Computed values

GaN (10-10) surface, bare before adsorption, with 2.0 × 10¹⁴ H atoms/cm² adsorbed, 0.99 nm² surface cell
functional: r²SCAN+rVV10
number of broken back bonds in the cell: 0